formula; case; functional; remark; result
cyclo[CH2CH2CH2CHCHCH]* on Ni(111); -; optB88-vdW//rev-vdW-DF2; the same calculation in rev-vdW-DF2 missed its lab check; E_f (vs. CH4(g), H2(g)) 4.32 eV
gallium nitride (GaN); Na_Ga defect, in its lowest form at each charge; r2SCAN meta-GGA; not checked against measurements; "minimum principal component of the elastic dipole tensor, charge state -2, Fermi level at the valence band maximum (positive for expansion) 8.8 eV; intermediate principal value of the elastic dipole tensor (positive = expansive) for charge state -2, Fermi level at the VBM 8.8 eV; maximum eigenvalue of the elastic dipole tensor Pij for q = -2 and EF = E_VBM (positive = expansive) 12.1 eV"
free pair of neutral aluminum and krypton atoms; lowest electronic state found, the interaction energy over the bare nuclei's repulsion; scalar-relativistic r2SCAN; not checked against measurements; "φ(r = 0.2 Å) 0.264; φ(r = 0.25 Å) 0.206; φ(r = 0.3 Å) 0.161; φ(r = 0.35 Å) 0.128; φ(r = 0.4 Å) 0.104; φ(r = 0.45 Å) 0.0865"
aqueous cleavage of the Si-O bond of Si(OH)2F-OSi(OH)3 (a cluster model of SiO2) by water (helped by NH4⁺); 3 further explicit waters, etchant at 1 mol/L, associative path; ωB97M-V/C-PCM//B3LYP-D4; "this method missed its lab check; the change with temperature is unreliable"; log10 of the per-bond transition state theory rate in s⁻¹ at 80 °C in 1 M etchant 0.9
In-Ga-Zn oxide (amorphous, 5:1:6 metal atomic ratio); In atom (bonded to 5 O at 2.04 to 2.30 Å), defect-free, quenched sample 4; HSE06 on r2SCAN geometries; "such values missed their lab check, which had only other elements; a learned potential made the glass; the sign means little, as η is near 1"; quadrupole coupling constant C_Q of ¹¹⁵In -169 MHz
the aqueous cleavage of the Si-C bond of SiF3-CH2SiH3 (a cluster model of SiC or SiCO) by F⁻; 3 further explicit waters, etchant at 1 mol/L, associative path; ωB97M-V/C-PCM//B3LYP-D4; "this method missed its lab check; the change with temperature is unreliable"; log10 of the per-bond transition state theory rate in s⁻¹ at 80 °C in 1 M etchant -5.1
non-crystalline InGaZnO4; O atom (neighbours Zn at 2.00 Å (which has 4 O), In at 2.15 Å (6 O), In at 2.16 Å (6 O), In at 2.20 Å (6 O)), defect-free, quenched sample 2, 1 eV broadening, energy scale calibrated to ZnO's measured peak; r2SCAN with half a core hole; "not checked against measurements; a learned potential made the glass"; "maximum cross-section σ_max of the 1st of 4 O K-edge absorption peaks 1.00 Mb; cross section at the 2nd of 4 maxima in the O K-edge NEXAFS 0.84 Mb; σ_peak (O K-edge XAS, peak 3 of 4) 0.87 Mb; O K-edge absorption cross section at the 4th of 4 peaks 1.00 Mb"
gas-phase oxidative addition Ir(MeCp) + H2 → IrH2(MeCp); -; collision theory for hard spheres 5 Å across; "not checked against measurements; no saddle was found, and the real rate may be far lower; needs a change of spin, so may be far slower; may be far slower at low pressure"; "log10 k (upper bound, k in cm³ molecule⁻¹ s⁻¹, singlet path, high-pressure limit, 100 °C) -8.8; log10 k (upper bound, k in cm³ molecule⁻¹ s⁻¹, singlet path, high-pressure limit, 200 °C) -8.8; log10 k (upper bound, k in cm³ molecule⁻¹ s⁻¹, singlet path, high-pressure limit, 300 °C) -8.7; log10 k (upper bound, k in cm³ molecule⁻¹ s⁻¹, singlet path, high-pressure limit, 400 °C) -8.7"
In-Ga-Zn oxide (amorphous, 1:2:1 metal atomic ratio); "O atom (bonded to 2 Ga and 1 Zn; 2.75 Å from the defect) at interstitial H (charge +1; as a hydroxyl; nearest metals Zn at 2.5 Å, Zn at 2.5 Å, Zn at 2.5 Å, Ga at 3.2 Å and Ga at 3.2 Å)"; r2SCAN meta-GGA; "not checked against measurements; a learned potential made the glass; without the cell's charged background, about 0.2 eV higher per unit of positive charge; with the core hole its sign may differ"; "initial-state O 1s core-level binding energy shift relative to the O average in the defect-free film -0.06 eV; change in the atom's initial-state O 1s binding energy on introducing the defect -0.06 eV"
gaseous CuI2; -; PBE0-D3(BJ); spin-orbit coupling is treated only roughly; "R(Cu-I), central atom-ligand 2.361 Å; intrinsic atomic orbital charge on the central Cu 0.69 e; Bader charge of the central Cu atom 0.52 e"
dissociative ionization of gas-phase GeClBr by electron impact to give GeCl⁺ + Br + 2e⁻; -; r2SCAN-D4//ωB97X-D3(BJ); not checked against measurements; thermodynamic energy threshold E_thr at 0 K 11.04 eV
4H-SiC(0001) with H on all other sites; reaction SiH2(g) + CH3* → CH2(SiH3)* (insertion in a surface bond) at a surface Si atom, a neighbouring Si bears H, 0.98 nm² cell; rev-vdW-DF2//r2SCAN+rVV10; not checked against measurements; "transition-state energy relative to the adsorbed state 0.74 eV; reverse activation barrier Ea(rev) 2.71 eV"
one molybdenum atom incorporated on the iridium sublattice of IrAl at 0.3 Å below the Al/Ir-terminated (110) face; -; BEEF-vdW on rescaled rev-vdW-DF2 geometries; "the same calculation in rev-vdW-DF2 missed its lab check on pure metals; run without spin, though it may be magnetic"; "E_sub (Mo replacing Ir, solid Mo and Ir as references) 2.05 eV; impurity segregation energy, E(this site) − E(same site type 4.4 Å deep) -0.05 eV"
fluorine adatom on iodine-precovered ruthenium (0001) (5.9 × 10¹⁴ I atoms/cm²); 1.02 nm² cell; rev-vdW-DF2; this method missed its lab check on clean surfaces; "adsorption energy E_ads (negative = bound) -4.33 eV; coverage-induced change in adsorption energy from the clean surface (positive if weaker) -0.05 eV"
a-HfO2 with OH coverage of 6.7 nm⁻²; "surface O atom (bonded to 3 Hf; 3.9 Å below the adsorbate-free surface's top heavy atom) beside reacted Si(nPr)Cl3 (split into C3H7Cl2Si (on O) and Cl (on Hf)), coverage 0.84 per nm²"; PBEsol ΔSCF on r2SCAN+rVV10 geometries; "its lab check passed, but had no case like this; one small patch, and a learned potential made the glass; other products may be lower"; "O 1s core-level binding energy (CLBE, from the surface's pre-adsorption vacuum level, aligned to one measured peak) 534.32 eV; oxygen 1s core-electron binding energy shift (ΔCEBE) from the same level in the substrate -0.19 eV"
CH3-covered Ir(111); 1.03 nm² cell; RPBE//rev-vdW-DF2; "the surface itself rearranges; a forced packing, past saturation"; E_ads per adsorbate at 12.6 nm⁻² (average, negative = bound) -0.52 eV
intermediate in the aqueous oxidation of the Ge-Ge bond of Ge(GeH3)(OH)2-GeH3 (a cluster model of germanium) by ClO⁻; "3 further explicit waters, etchant at 1 mol/L, multistep oxidation; at this point: adduct"; B3LYP-D4/C-PCM; -; germanium–germanium separation along the bond to the leaving group 2.459 Å
single Ge_Rh defect on a site 2.2 Å under the stepped (211) surface of Rh; -; RPBE on rescaled rev-vdW-DF2 geometries; the same calculation in rev-vdW-DF2 missed its lab check on pure metals; "E_sub (Ge replacing Rh, solid Ge and Rh as references) -0.94 eV; impurity segregation energy, E(this site) − E(same site type 4.5 Å deep) -0.39 eV"
gas-phase negative ion formation via e⁻ + MoO2ClBr → MoO2Cl⁻ + Br; -; r2SCAN-D4//ωB97X-D3(BJ); "not checked against measurements; a ground state's spin is unsure"; thermodynamic energy threshold E_thr at 0 K 1.46 eV
gas-phase negative ion formation via e⁻ + SiOI2 → SiI2⁻ + O; -; r2SCAN-D4//ωB97X-D3(BJ); not checked against measurements; thermodynamic energy threshold E_thr at 0 K 3.73 eV
gas-phase reaction Sn(OEt)4 + H2S → Sn(OEt)3(SH) + EtOH; -; r2SCAN-D4//PBE0-D3(BJ); not checked against measurements; heat of reaction at 298 K (ΔH, negative if exothermic) -32.6 kJ mol⁻¹
W substituting for one Sc atom at a depth of 4.8 Å in Sc-terminated ScSi(010); axes c < a < b; rev-vdW-DF2; "this method missed its lab check on pure metals; run without spin, though it may be magnetic"; E_sub (W replacing Sc, solid W and Sc as references) 2.02 eV
MoO2Cl2 adsorbed on hydroxylated monoclinic ZrO2(-111), with 4.5 bridging OH per nm²; coverage 0.75 per nm², intact; ωB97M-V//r2SCAN+rVV10; "not checked against measurements; a bond of the surface opens"; adsorption energy (negative if bound) -2.68 eV
W(001)/orthorhombic Hf0.5Zr0.5O2/W(001) stack with 6.0 extra O atoms per nm²; "O atom (bonded to 1 W at 2.05 Å and 2 Zr at 2.14 to 2.19 Å; 2.6 Å from the defect's centre; 2.0 Å into the orthorhombic Hf0.5Zr0.5O2 from the electrode's outer plane that the polarization points towards) at H on O's site (1.1 Å outside the electrode's outer plane that the polarization points towards) in a stack"; PBEsol ΔSCF on r2SCAN geometries; "atoms' shifts narrowly missed their lab check; one small model of the interface; the stack has a lower, rebuilt form; includes a wider rearrangement of the stack; the shift's zero is unsure by a few tenths of an eV"; "core-level O 1s binding-energy shift (relative to the mean line 3 to 5.5 Å from the metal in the orthorhombic Hf0.5Zr0.5O2 without the defect) -0.28 eV; initial-state part of the O 1s shift (relative to the mean line 3 to 5.5 Å from the metal in the orthorhombic Hf0.5Zr0.5O2 without the defect) 0.44 eV; final-state (screening) part of the O 1s shift (relative to the mean line 3 to 5.5 Å from the metal in the orthorhombic Hf0.5Zr0.5O2 without the defect) -0.72 eV"